Simulation summary

Calculations on Pt2 Se4 Te2 Zr1 [Cm] with BEEF-vdW yield a volume of 27 Å³/atom.

With vdW-DF-C09, we obtain for Rb2Al2PbSn [P4mm] (+4.5% shear strain between [110] and [001]) (remark: doubtful) a density of states within about 0.2 eV of the Fermi level of 0.180 states/eV per atom.

Calculations on Ge1 O8 Si2 Zr1 [Pm] with r2SCAN yield a theoretical smallest direct gap of 2.046 eV.

With r2SCAN+D3(BJ), we obtain for ZrNiAs [Cmcm] (+1.6% biaxial strain in the (001) plane) a longest distance from As to its first shell of neighbours of 2.236 Å and a strain normal to the (001) plane of -2.059 %.

With r2SCAN, we obtain for Ga4 In1 P4 Sb1 [R3m] (cell parameters taken from InAl4P4Sb) a mean distance to the nearest neighbour of 2.397 Å and a mean distance from the Ga site to its 4 nearest neighbours of 2.440 Å.

With HSE06, we obtain for Zr4PSe5 [C2/m] a density of states within about 0.2 eV of the Fermi level of 0.227 states/eV per atom.

Calculations on C6 Nb3 Ru4 [R-3m] with PBEsol yield a density of states within about 0.4 eV of the Fermi level of 0.467 states/eV per atom.

With PET-OMat-S (machine-learned potential), we obtain for Bi1 H1 In1 K1 [P3m1] an elastic constant C44 of 11.24 GPa, a Poisson's ratio (Hill average) of 0.205, a longitudinal speed of sound in a polycrystal of 2.841 km/s, a transverse speed of sound in a polycrystal of 1.730 km/s and an elastic Debye temperature of 181.8 K.

With HSE12s, we obtain for BaC2 [C2/c] a volume of 23 Å³/atom.

With PBEsol, we obtain for Ag3 Hg1 Se2 [R32] a density of states within about 0.2 eV of the Fermi level of 0.156 states/eV per atom.

With MACE-MPA-0 (machine-learned potential), we obtain for Fe3CoPt2Ni2 [Pmmm] (+1.5% uniaxial strain along [100], other dimensions held) an energy relative to the unstrained cell of 2.425 meV/atom and a uniaxial stress, positive in tension of 3.998 GPa.

With r2SCAN, we obtain for ordered Sr0.5Ca0.5O2 [C2/m] a lattice constant a of 6.164 Å, a lattice constant b of 4.787 Å, a lattice constant c of 5.630 Å, a density of 3.836 g/cm³, a mean distance to the nearest neighbour of 1.810 Å and a β of the conventional cell of 92.47 °.

With HSE06, we obtain for MgZnSe2 [Cm] an energy relative to the Pmc21 order of 4.068 meV/atom.

Calculations on Co3 Fe1 Ni6 Pd4 [Pm] with r2SCAN+rVV10 yield a density of states within about 0.4 eV of the Fermi level of 0.952 states/eV per atom, a spin polarisation near the Fermi level of -68.97 % and a largest spin moment on one atom of 3.180 μB.

With optB86b-vdW, we obtain for Al1 Co1 U1 [P-62m] (+2.25% isotropic strain within the (0001) plane) a theoretical band gap of 0.0 eV. Measurements on unstrained Al1 Co1 U1 (ZrNiAl type, P-62m) find a band gap of 0 eV (a metal, no gap).

Calculations on Al1 La1 O6 P2 [R-3m] (under an applied pressure of 15 GPa) with GW (G0W0@HSE06) yield a theoretical band gap of 5.2 eV.

Calculations on B2 Co1 O6 Sn1 [R-3] with PBEsol yield a volume of 10 Å³/atom.

Calculations on C30H18 [C2/c] with HSE06+D3 yield a theoretical smallest direct gap of 1.842 eV.

Calculations on Ca1 O6 Ru1 Sb2 [R3] (under uniaxial strain of -1.5% in the [0001] direction) with SevenNet-0 (machine-learned potential) yield a volume of 14 Å³/atom.

Calculations on W2CrTe4Se2 [P3m1] (spins ferromagnetic) with r2SCAN+rVV10 yield a volume of 25 Å³/atom.

Calculations on ZrSnSi2O8 [I-4] with HSE06 yield an onset of strong absorption (10 per μm) of 5.496 eV, a reflectance at 589 nm of 10.39 %, a refractive index at 589 nm of 1.952, an extinction coefficient at 589 nm of 0.000, a refractive index at 193 nm of 2.245 and an extinction coefficient at 193 nm of 0.295.

Calculations on TiPdSi [P63mc] with PBEsol yield a formation energy of -0.8 eV/atom.

With LDA, we obtain for IrAlO4 [I41md] (at 10 GPa) a volume of 9 Å³/atom.

With rMS-RPBEl, we obtain for B2 PdAl [Pm-3m] (under uniaxial strain of -1% in the [111] direction) a volume of 14 Å³/atom.

With PBEsol, we obtain for Ag2 Se3 Si1 [Cc] (remark: doubtful) a hole mass (harmonic mean over directions) of 0.941 m_e.

With HSE06, we obtain for Ag1 Se1 [I4/m] (+2.4% uniaxial deformation along [001], cell otherwise fixed) a density of states within about 0.2 eV of the Fermi level of 0.290 states/eV per atom.

With r2SCAN, we obtain for C1 Hf4 N1 [I-4m2] a volume of 16 Å³/atom.

Calculations on Ti2TaMo5 [P4/mmm] with r2SCAN yield a density of states within about 0.4 eV of the Fermi level of 1.031 states/eV per atom and an energy relative to the I4/mmm order of -1.483 meV/atom.

Calculations on Fe1 In3 Pt12 [P4/mmm] with PBEsol yield a lowest optical phonon at the zone centre (negative if imaginary) of 40.74 cm⁻¹.

Calculations on carbon tetrabromide (CBr4) [I-42m] (under an applied pressure of 3 GPa) with HSE06+D3 yield a theoretical band gap of 3.6 eV.

With AM05, we obtain for Pb3Cu2Zn2P4 [P-3m1] (remark: doubtful: it includes the strain energy of another functional's geometry) a formation energy of -0.1 eV/atom.

Calculations on Sc2TaC2 [C2/c] with HSE06 yield a density of states within about 0.2 eV of the Fermi level of 0.266 states/eV per atom, a shear modulus (Hill average) of 120.1 GPa, a Young's modulus (Hill average) of 285.7 GPa, a Poisson's ratio (Hill average) of 0.190, a longitudinal speed of sound in a polycrystal of 6.805 km/s and a transverse speed of sound in a polycrystal of 4.210 km/s.